According to r²SCAN, GaCe₃ (Pm-3m, cubic) has a μ0M of 0.45 T and a spin polarization of the density of states at the Fermi level of 57 %.
At the r2SCAN+U level, Rb₃PuP₂O₈ (C2/m, monoclinic) shows a μ0M of 0.25 T.
According to r2SCAN+rVV10, NaCeNiSe3 (P21/m) has a μ0M of 0.17 T and a spin polarization of the density of states at the Fermi level of 79 %.
At the r²SCAN level, Mn₄VTa₃ (P4/mmm, tetragonal) shows a μ0M of 0.16 T and a spin polarization of the density of states at the Fermi level of 26 %.
At the r²SCAN level, Cr₂As (P-62m, hexagonal) shows a μ0M of 0.21 T and a spin polarization of the density of states at the Fermi level of 43 %.
According to r2SCAN+rVV10, CrMn₂Tl₃Te₆ (C2/m, monoclinic) has a μ0M of 0.39 T and a spin polarization of the density of states at the Fermi level of 83 %.
According to r²SCAN, YbCa₂SbO₆ (Pc, monoclinic) has a μ0M of 0.090 T.
According to r2SCAN+rVV10, VKBrCl₆ (C2, monoclinic) has a μ0M of 0.045 T.
At the r²SCAN level, Ni₄ZrSb (F-43m, cubic) shows a μ0M of 0.16 T and a spin polarization of the density of states at the Fermi level of -56 %.
According to r2SCAN+U+rVV10, CrAg₂Rb₃Br₉ (P-3m1, trigonal) has a μ0M of 0.10 T and a spin polarization of the density of states at the Fermi level of -64 %.
According to r²SCAN, AgSiF₆ (P-1, triclinic) has a μ0M of 0.12 T.
At the r2SCAN+rVV10 level, PtKCs₂O₂ (Pnnm, orthorhombic) shows a μ0M of 0.077 T.
According to r²SCAN, Hf2VMn3 (R-3m) has a μ0M of 0.46 T and a spin polarization of the density of states at the Fermi level of -31 %.
At the r²SCAN level, PtCoV₆ (Pm-3, cubic) shows a μ0M of 0.091 T and a spin polarization of the density of states at the Fermi level of 36 %.
At the r²SCAN level, V2Pd8Cu (C2/m) shows a μ0M of 0.26 T and a spin polarization of the density of states at the Fermi level of 39 %.
According to r2SCAN+U, GaCu₂F₆ (Pnnm, orthorhombic) has a μ0M of 0.10 T.
According to r²SCAN, Co2Ni (C2/m) has a μ0M of 1.59 T and a spin polarization of the density of states at the Fermi level of -69 %.
At the r2SCAN+U level, Mn₃Cu₂O₈ (C2/m, monoclinic) shows a μ0M of 0.62 T.
According to r²SCAN, CuRh₂Mn (P4/mmm, tetragonal) has a μ0M of 0.91 T and a spin polarization of the density of states at the Fermi level of -12 %.
At the r²SCAN level, CoMnGe₄ (I4/m, tetragonal) shows a μ0M of 0.12 T and a spin polarization of the density of states at the Fermi level of 34 %.
At the r²SCAN level, Ni₉CoSb₂ (P4/mmm, tetragonal) shows a μ0M of 0.32 T and a spin polarization of the density of states at the Fermi level of -70 %.
According to r²SCAN, PuHgO₄ (P2₁/c, monoclinic) has a μ0M of 0.23 T.
According to r2SCAN+rVV10, C₈H₈EuNO₉ (P-1, triclinic) has a μ0M of 0.27 T.
According to r²SCAN, V6MnRu5 (Immm) has a μ0M of 0.27 T and a spin polarization of the density of states at the Fermi level of 51 %.